GeSiO4 in P2, keeping the TiSiO4 lattice by PBEsol0 => calculated E_g 5.85 eV
In3GaTe4, sheet, +3% biaxial strain in its plane by HSE06@PBE => calculated E_g 1.32 eV
CsInCl2 in Cmcm by HSE06 => calculated E_g 2.68 eV
SiGe7 in P-43m by GFN1-xTB (tight binding) => calculated E_g 0.19 eV
Sn2Ge3SiN8 in Cm, uniaxially strained by +2.4% along [001], zero transverse strain by HSE06@PBE => calculated E_g 1.97 eV
Y2GeSnO7 in Cm, -0.75% biaxial strain parallel to (010) by HSE06@PBE => calculated E_g 5.06 eV
BeZnSe2 in P3m1 by r2SCAN => calculated E_g 2.89 eV
In3B4N7 in Cm, external pressure of 2 GPa by PBE0 => calculated E_g 3.83 eV
KTlAl2F8 in Cmmm, +2% biaxial strain parallel to (001) by HSE06@PBE => calculated E_g 6.40 eV
SrAg4PbO4 in C2, -1.5% biaxial strain in the (010) plane by LDA => calculated E_g 1.74 eV
In5GaTe2Se4 in P3m1, uniaxial strain ε = +0.5% along [11-20] by PBE+D3 (remark: doubtful: the gap is so narrow that the bands may be crossed or inverted) => calculated E_g 0.10 eV
SbI3 in P63 by HSE06 => calculated E_g 1.40 eV; vs experiment: SbI3 (R-3): band gap 2.3 eV